Formula	Symmetry	System	Functional	Energy relative to the C2/m order with 65% unlike pairs [meV/atom]
WSeS	C2/m	C2/m order with 55% unlike pairs	rev-vdW-DF2	1.597